TaHfSi (Fmmm), (110) slab, d_slab = 8.9 Å | SevenNet-l3i5 (machine-learned potential) | specific surface energy 2.12 J m-2